Simulation summary

bare (111) face of Pt, one impact of a neutral 6.8 eV Xe atom, angle to normal: 30°, impact parameters: 1.38 Å and 1.12 Å (two top-layer Pt atoms), slab temperature: 0 K, depth origin: topmost host atom, positive downward | r²SCAN molecular dynamics (remark: one trajectory, not a mean) | E_k(slab) after 370.7 fs 1.68 eV
bare (110) face of W, one impact of a neutral 25 eV Ar atom, normally incident on a substrate at 0 K, aimed 0.1 Å off the outermost tungsten atom, along a line 0.10 Å from top-layer tungsten and 1.48 Å from tungsten 2.1 Å beneath the top, depths from the outermost substrate atom, negative on the vacuum side | r²SCAN molecular dynamics (remark: one trajectory, not a mean) | E_k(slab) after 39.4 fs 11.31 eV | E_k(slab) after 48 fs 9.19 eV | E_k(slab) after 56.4 fs 6.41 eV | E_k(slab) after 64.7 fs 5.26 eV | E_k(slab) after 109.7 fs 3.75 eV | E_k(slab) after 319.7 fs 4.87 eV